| Formula | Symmetry | Case | Theory | Result |
|---|---|---|---|---|
| YSc2GaN4 | I-4m2 | - | DFT (PBEsol) | unit-cell parameter a 4.563 angstrom; lattice parameter c 9.001 angstrom; density ρ 5.396 g/cm3; mean distance to the closest neighbouring atom 2.222 angstrom |
| NbPCl | P-6m2 | - | PBE+D3(BJ) | unit-cell parameter a 3.164 angstrom; lattice parameter c 12.37 angstrom; density ρ 4.936 g/cm3; mean distance to the closest neighbouring atom 2.520 angstrom |
| Co4NiSi10 | Immm | under biaxial strain of -0.8% in the (001) plane | DFT (r2SCAN) | unit-cell parameter a 3.731 angstrom; unit cell dimension b 5.273 angstrom; lattice parameter c 18.95 angstrom; density ρ 5.124 g/cm3; mean distance to the closest neighbouring atom 2.285 angstrom; smallest first-neighbour distance of cobalt 2.279 angstrom |
| PtPdTe2Se2 | P3m1 | ε_[11-20] = +1%, uniaxial | DFT (PBEsol) | unit-cell parameter a 3.910 angstrom; lattice parameter c 19.54 angstrom; density ρ 9.115 g/cm3; mean distance to the closest neighbouring atom 2.597 angstrom; smallest first-neighbour distance of platinum 2.568 angstrom; longest Pt bond length in the first coordination shell 2.656 angstrom |